GeS2 (space group P3121) | r²SCAN (remark: doubtful) | electron effective mass 0.57 m_e
Sr2GeO2S2 (space group C2/m) | HLE17 | electron effective mass 0.47 m_e